- anatase-phase TiO2 with 1 Ti replaced by Sr and 2 O replaced by F in a cell of 16 formula units, lowest in energy of the arrangements tried, relaxed to σij = 0, P-4m2 space group: DD-PBE0 on r2SCAN+rVV10 geometries (remark: not checked against measurements) theoretical energy gap 3.64 eV
- the reaction MoCl3* → MoCl2* + Cl* on Si-terminated Mo3Si(110): optB88-vdW//rev-vdW-DF2 (remark: the same calculation in rev-vdW-DF2 missed its lab check; no saddle was found on the path) maximum energy along the proposed reaction path, relative to the adsorbed reactant 0.20 eV
- Y-doped wurtzite Al0.75Sc0.25N with Y on 8.33% of cation sites, film orientation (0001), biaxial strain +1%, one Al32Sc12Y4N48 SQS, switching path: uniform, via layered hexagonal: DFT (LDA) spontaneous polarisation along c, taken as half the switched charge 100.3 μC cm⁻²
- the gas-phase dissociative ionization e⁻ + Ta(NtBu)(OH)2 → Ta(NtBu)(OH)⁺ + OH + 2 e⁻: B2GP-PLYP-D3(BJ)//ωB97X-D3(BJ) (remark: not checked against measurements) minimum energy thermochemically required for the reaction at 0 K 11.99 eV
- gas-phase reaction Cu(iPr-amd) → Cu + iPr-amd, iPr-amd: N,N'-diisopropylacetamidinate: RPBE//PBE0-D3(BJ) (remark: not checked against measurements) ΔrH(298 K) 210.4 kJ/mol
- SrCd2 (Imma), relaxed using the r2SCAN functional, a the shortest axis and c the longest: DFT-HSE06 specific Sharvin conductance, (111) plane 0.382 ×10¹⁵ S/m²
- pristine Co(0001), C atom (in C6H5S; bonded to 2 C and S, and to Co of the surface) of reacted PhSH (split into C6H5S (on Co) and H (on Co)), surface concentration Γ = 1.19 nm⁻²: r2SCAN on r2SCAN+rVV10 geometries (remark: other products may be lower) ground-state partial charge on C from Bader analysis -0.25 e, net Bader charge of the core-ionized carbon atom, core-hole charge included -1.26 e, adsorbate's uptake of Bader electrons in response to core ionisation (overstates the charge transfer) 0.92
- lone Cu adatom on two epitaxial Rh monolayers strained to the in-plane lattice of the underlying Ir(111): DFT-PBEsol (remark: the same calculation in r2SCAN+rVV10 missed its lab check on metal adatoms; the added element's arrangement is assumed) Eb of the adatom relative to the free atom (negative = bound) -3.478 eV
- the reaction O2* → 2 O* on Ni(111): rev-vdW-DF2 (remark: not checked against measurements) reaction energy for separately adsorbed reactants and products -3.28 eV
- adsorbed Cl monomer on clean W2N(001) in the tetragonal β-Mo2N-type phase: transition-state theory on r2SCAN+rVV10 with rev-vdW-DF2's prefactor (remark: this method missed its lab check on barriers; the slab's magnetism may be an artefact; the surface is metastable, as it has a lower form) jump rate per path along the easiest diffusion direction at 25 °C 8.1e+09 s⁻¹, jump rate per path along the easiest diffusion direction at 100 °C 2.8e+10 s⁻¹, jump rate per path along the easiest diffusion direction at 250 °C 1.2e+11 s⁻¹
- aqueous conversion of [La(H2O)9]³⁺ (tricapped trigonal prismatic, singlet) to [La(H2O)10]³⁺ (bicapped square antiprismatic, singlet), H₂O(l) used to balance the equation: PBE0-D3(BJ)/SMD//B3LYP-D4 with no outer waters (remark: not checked against measurements) standard Gibbs energy change (ΔG°, 25 °C) 30.6 kJ/mol
- Aurivillius-phase SrBi2Ta2O9 (Cmc21), Sn substituting for Bi: DD-RSH-CAM r_min(Sn–O), charge state q = +1 1.97 angstrom, off-center displacement of Sn (charge state +1) 0.46 angstrom, r_min(Sn–O), charge state q = -1 2.15 angstrom, off-center displacement of Sn (charge state -1) 0.08 angstrom
- zinc-blende BP (F-43m), As interstitial, 1E20 defects/cc, defect charge -1, free-carrier scattering off: r2SCAN + T-matrix and Boltzmann transport (remark: this method missed its lab check on dopants that give free carriers) thermal conductivity (lattice part, 200 K) 199 W/mK, thermal conductivity (lattice part, 400 K) 99.8 W/mK, thermal conductivity (lattice part, 600 K) 72.8 W/mK
- delta-Ni2Si: optB88-vdW//rev-vdW-DF2 E_f -0.46 eV per atom [experiment: formation enthalpy -132 kJ/mol (anti-PbCl2 type, low-temperature form, 298 K)]
- ScAl7N8 (Cm), Fe on Al's site, an ordered alloy, on the 2a site with 4 N neighbours at a mean 1.91 Å, with the pure elements as reservoirs: r2SCAN with HSE06 band edges (remark: not checked against measurements) formation energy for EF in the middle of the band gap 3.34 eV, preferred defect charge q with the electron chemical potential at mid-gap 0.00 e
- amorphous In-Ga-Zn-O (In:Ga:Zn = 2:1:1), In atom (bonded to 5 O; to 4 O without the defect; 3.26 Å from the defect) at an O vacancy holding one H (charge -1; as H on metal; the missing O was bonded to 3 In and 1 Zn; nearest metals In at 2.0 Å, In at 2.1 Å, Zn at 2.3 Å, In at 2.5 Å and Zn at 3.3 Å): DFT-r2SCAN (remark: such values missed their lab check, which had only other elements; a learned potential made the glass; it may ionize in a larger cell; metals trap two of the electrons, and in HSE06 such forms are almost never as stable as charge +1; includes a lasting rearrangement of the glass) ¹¹⁵In nuclear quadrupole coupling constant (C_Q) -167 MHz, asymmetry ηQ of the quadrupole coupling tensor 0.13
- NiAl (Pm-3m), Mo on Al's site at the antiphase boundary on (112), with a shift of 1/2[11-1]: RPBE on r2SCAN geometries (remark: not checked against measurements) E_seg at the site nearest the fault plane, negative for binding -0.648 eV
- F-43m SiGe host with antimony incorporated at 0.926% of the silicon lattice positions (2.2×10²⁰ cm⁻³), atomically ordered alloy, neutral dopants on a regular lattice, r2SCAN cell of the dopant-free crystal, SOC off: DFT-r2SCAN (remark: not checked against measurements) EF relative to the CB edge 0.105 eV
- gas-phase reaction PtMe2(cod) + NH3 → PtMe(NH2)(cod) + CH4, cod: 1,5-cyclooctadiene: r2SCAN-D4//PBE0-D3(BJ) (remark: not checked against measurements; the barrier from the reactants' complex may be much higher) one-step activation enthalpy at 298 K relative to the separated reactants 141.3 kJ/mol
- W (Im-3m), Ga on W's site at the 1/2⟨111⟩ edge dislocation, Burgers vector 1/2⟨111⟩, line along ⟨112⟩, glide plane (110), one defect per 7.7 Å of line: DFT-PBEsol bulk value of the shortest Ga bond length 2.76 angstrom, net charge on the gallium atom from Löwdin population analysis, in the bulk -0.80 e
- O-precovered Ru(0001) (0.25 ML, hcp sites, 2×2), C atom (bonded to 3 H and C) of intact adsorbed acetic acid, surface concentration Γ = 0.99 nm⁻²: r2SCAN ΔSCF on r2SCAN+rVV10 geometries (remark: not checked against measurements; the hole is probably overscreened in this small cell) C 1s core-electron binding energy shift (ΔCEBE) from C attached to 3 H and another C in an isolated AcOH molecule, with the adsorbate-free slab's work function added -0.67 eV, ΔBE_final-state(C 1s) relative to C bonded to 3 H and C in AcOH(g) after adding Φ of the adsorbate-free surface -1.65 eV
- aqueous Si–N cleavage of the Si(NH2)2F-N(SiH3)2 cluster model of SiN_x with water as the reactant and H3PO4 as the promoter, 3 added explicit waters, c(etchant) = 1 mol/L, along the associative path: ωB97M-V/C-PCM//B3LYP-D4 (remark: this method missed its lab check) Gibbs energy change from the isolated reactants to the fourth transition state (silicon–oxygen bond formation) at 25 °C -22.1 kJ/mol, G(INT4, adduct) − G(separated reactants) at 25 °C -38.2 kJ/mol, free energy of intermediate 5 (adduct) at 25 °C with respect to the separated reactants -44.0 kJ/mol, Gibbs energy of the sixth transition state relative to the separated reactants (H transfer, 25 °C) -15.1 kJ/mol, INT6 adduct free energy at 25 °C referenced to infinitely separated reactants -36.0 kJ/mol, Gibbs energy of the seventh transition state relative to the separated reactants (Si-N breaks, 25 °C) -25.7 kJ/mol
- amorphous In-Ga-Zn-O (In:Ga:Zn = 2:1:2), In atom (neighbours O at 2.09, 2.10, 2.12, 2.16 and 2.20 Å; nearest metal Zn at 3.01 Å; 4.8 Å from the defect) at an O vacancy (charge +1; the missing O was bonded to 2 Ga and 1 Zn; nearest metals Ga at 1.6 Å, Ga at 1.9 Å, Zn at 2.1 Å, Zn at 3.0 Å and In at 3.2 Å): DFT-r2SCAN (remark: not checked against measurements; a learned potential made the glass; this method's Ga and In couplings were 30 to 70% too small in two measured radicals; the isotropic part lacks core polarization; this form is never the stable one in HSE06) isotropic hyperfine interaction with the indium-115 nucleus 59.5 MHz, ¹¹⁵In HFCC (smallest-magnitude principal component) 56.3 MHz, ¹¹⁵In HFCC (intermediate-magnitude principal component) 56.9 MHz, principal value of A(¹¹⁵In) with the largest magnitude 65.2 MHz
- pair of neutral Y and Pb atoms in vacuum, lowest state found, E(AB) − E(A) − E(B): scalar-relativistic r2SCAN (remark: not checked against measurements) interaction energy ΔE_int at 0.8 Å 732.1 eV, interaction energy ΔE_int at 0.9 Å 452.1 eV, interaction energy ΔE_int at 1 Å 287.7 eV